thermal ALD of Ir on Ir(111) from Ir(CH2CHCH2)(CO)3, then H2 (doses: 10 Pa for 2 s then 100 Pa for 10 s, with 5 s purges) was studied in a mean-field microkinetic model on rev-vdW-DF2 (worse than guessing on published processes) (remark: this model missed its lab check; the model has no sink for the precursor's carbon, so any that stays limits growth; by-products leave only because the model's crowding weakens their binding; self-limited growth, with solid C favoured; growth that counts as self-limited may still rise with the dose), where its net Ir loading per cycle at T = 200 °C equals 7.2 atoms/nm².